Calculated properties

Ti4NbC4 [I4/m] / r²SCAN / absorption of a small sphere in water (400 to 700 nm): 14 μm²/μm³ / absorption of a small sphere in water (700 to 1350 nm): 4.8 μm²/μm³
La3CoIn [P63/mmc] / r²SCAN / shear modulus: 21.3 GPa / Young's modulus: 54.7 GPa / Poisson ratio: 0.29 / density: 6.88 g/cm³ / hydrostatic bulk modulus: 42.5 GPa / universal anisotropy index: 0.14
CsTbGeBr₆ [No. 149] / r²SCAN+rVV10 / electron effective mass: 1.80 m_e
Y3Sc2Sn3 [P63/mcm] / r²SCAN / sizes of spin moments (with spin-orbit coupling, Sc): 0.16 μB / net spin moment (with spin-orbit coupling): 0.81 μB per formula unit
BaTeSe₄ [No. 15] / r²SCAN+rVV10 / electrons per atom (filled shells, Se 4p): 4.5 / band centre from the Fermi level (filled shells, Se 4p): -2.89 eV
RbAg₃Br₄ [No. 121] / r²SCAN+rVV10 shifted to the HSE06 gap / refractive index at long wavelengths: 2.00 / electronic permittivity: 4.01 / refractive index at 589 nm: 2.09 / birefringence at long wavelengths: 0.189 / birefringence at 589 nm: 0.225 / onset of direct absorption at 1 per μm: 2.86 eV
HfIrCuSn [No. 216] / r²SCAN (remark: elastically unstable) / density: 13.8 g/cm³
BiCrSbO₆ [No. 102] / r²SCAN+U / energy above hull: 121 meV/atom / density: 7.23 g/cm³ / formation energy with spin-orbit coupling: -1.588 eV/atom